Simulation summary

Formula & Symmetry & System & Functional & Remark & Result \\
\hline
BaCuCrTe3(010) & No. 11 & 6.3 Å thick film & PBEsol & - & WF 3.72 eV \\
Ga2Al3As4Sb(010) & No. 44 & 4.1 Å thick film & HISS & doubtful: it includes the strain energy of another functional's geometry & surface formation energy 0.63 J m⁻² \\
LaCo4B & P6/mmm & Gd substituting for La (18-fold site), 1 in 6 & r2SCAN & - & electronic density of states near the Fermi level (within about 0.4 eV) 0.794 states/eV per atom; spin polarisation near the Fermi level -54.73 %; total magnetic moment per cell 31.41 μ_B; largest local magnetic moment (spin contribution) 6.802 μ_B \\
Sc2Br2Cl & No. 12 & neutral scandium self-interstitial (Sc_i), supercell of 30 atoms & rVV10 & doubtful & total magnetic moment per cell 0.362 μ_B; largest local magnetic moment (spin contribution) 0.025 μ_B \\